Simulation summary

| Formula | Space group | Case | Method | Remark | Result |
|---|---|---|---|---|---|
| tetragonal ordered TiGa0.5Al0.5 | No. 123 | biaxially strained by +2.25% in the (001) plane | MACE-MPA-0 (machine-learned potential) | - | strain energy Es 7.471 meV per atom; mean in-plane stress (negative in compression) 3.244 GPa |
| hexagonal KAs4O6I | No. 191 | - | DFT (LDA) | without LO-TO splitting | highest Γ-point phonon frequency 760 cm⁻¹ |
| rhombohedral GePb5C2 | No. 160 | - | PET-MAD-S 1.6 (machine-learned potential) | - | cell volume per atom 25.9 Å3/atom |
| orthorhombic RuFeCTe | No. 31 | - | DFT-PBE | not the ground state | computed VBM–CBM gap 0.00 eV |